Calculated properties

Compound, System, Theory, Remark, ΔG⦵ at 25 °C [kJ mol⁻¹]
"aqueous conversion of [Cu(C7H5O2)(H2O)2] (T-shaped, singlet, ligand bound by 1 carboxyl O) to [Cu(C7H5O2)(H2O)3] (seesaw, singlet, ligand bound by 1 carboxyl O)", "balanced by liquid water; ligand, in any protonation state: benzoate", PBE0-D3(BJ)/SMD//B3LYP-D4 with no outer waters, not checked against measurements, 8.5
"aqueous conversion of [Sb(SO4)(OH)(H2O)2] (seesaw, singlet, ligand bound by 1 sulfuryl O) to [Sb(SO4)(OH)(H2O)] (seesaw, singlet, ligand bound by 2 sulfuryl O)", "balanced by liquid water; ligand, in any protonation state: sulfate", ωB97M-V/SMD//B3LYP-D4 with no outer waters, not checked against measurements, -5.1
"aqueous conversion of [Co(H2PO2)(H2O)5]⁺ (octahedral, quartet, ligand bound by 1 O) to [Co(H2PO2)(H2O)4]⁺ (trigonal bipyramidal, quartet, ligand bound by 1 O)", "balanced by liquid water; ligand, in any protonation state: hypophosphite", ωB97M-V/SMD//B3LYP-D4 with no outer waters, not checked against measurements, 21.8
"aqueous conversion of [Fe(C6H5N3)(H2O)5]³⁺ (octahedral, sextet, ligand bound by 1 ring N, protonated at ring N) to [Fe(C6H6N3)(OH)(H2O)4]³⁺ (octahedral, sextet, ligand bound by 1 ring N, protonated at ring N ×2)", "balanced by liquid water; ligand, in any protonation state: benzotriazole", r2SCAN-D4/SMD//B3LYP-D4 with no outer waters, not checked against measurements, 25.4
"aqueous conversion of [Zn(C6H5N3)(H2O)5]²⁺ (octahedral, singlet, ligand bound by 1 ring N, protonated at ring N) to [Zn(C6H5N3)(H2O)4]²⁺ (trigonal bipyramidal, singlet, ligand bound by 1 ring N, protonated at ring N)", "balanced by liquid water; ligand, in any protonation state: benzotriazole", LC-ωPBE-D3(BJ)/SMD//B3LYP-D4 with no outer waters, not checked against measurements, 5.1
"aqueous conversion of [Hg(OH)2(H2O)] (T-shaped, singlet) to [Hg(OH)2] (linear, singlet)", equation balanced using liquid H2O, r2SCAN-D4/SMD//B3LYP-D4 with no outer waters, not checked against measurements, -6.7
"aqueous conversion of [Y(OH)2(H2O)5]⁺ (capped octahedral, singlet) to [Y(OH)2(H2O)4]⁺ (octahedral, singlet)", equation balanced using liquid H2O, r2SCAN-D4/SMD//B3LYP-D4 with no outer waters, not checked against measurements, 5.7
"aqueous conversion of [Zn(C2H3O2)(H2O)5]⁺ (octahedral, singlet, ligand bound by 1 carboxyl O) to [Zn(C2H3O2)(H2O)4]⁺ (octahedral, singlet, ligand bound by 2 carboxyl O)", "balanced by liquid water; ligand, in any protonation state: acetate", ωB97M-V/SMD//B3LYP-D4 with no outer waters, not checked against measurements, 1.4
"aqueous conversion of [Fe(HP2O7)(OH)(H2O)3]⁻ (octahedral, sextet, ligand bound by 2 phosphoryl O, protonated at phosphoryl O) to [Fe(H2P2O7)(OH)2(H2O)2]⁻ (octahedral, sextet, ligand bound by 2 phosphoryl O, protonated at phosphoryl O ×2)", "balanced by liquid water; ligand, in any protonation state: pyrophosphate", LC-ωPBE-D3(BJ)/SMD//B3LYP-D4 with no outer waters, not checked against measurements, 5.6
"the aqueous conversion of [Co(NH3)2(OH)(H2O)3]⁺ (octahedral, quartet) to [Co(NH3)2(OH)(H2O)2]⁺ (trigonal bipyramidal, quartet)", balanced by liquid water, LC-ωPBE-D3(BJ)/SMD//B3LYP-D4 with no outer waters, not checked against measurements, -14.5
"aqueous conversion of [Hg(NH3)2(H2O)3]²⁺ (trigonal bipyramidal, singlet) to [Hg(NH3)2(H2O)2]²⁺ (seesaw, singlet)", equation balanced using liquid H2O, LC-ωPBE-D3(BJ)/SMD//B3LYP-D4 with no outer waters, not checked against measurements, -9.8
"aqueous conversion of [WO2(C6H5O3)(OH)(H2O)] (distorted octahedral, singlet, ligand bound by 1 carbonyl O and 1 phenolic O) to [WO2(C6H5O3)(OH)] (trigonal bipyramidal, singlet, ligand bound by 1 carbonyl O and 1 phenolic O)", "balanced by liquid water; ligand, in any protonation state: maltolate", ωB97M-V/SMD//B3LYP-D4 with no outer waters, not checked against measurements, 11.0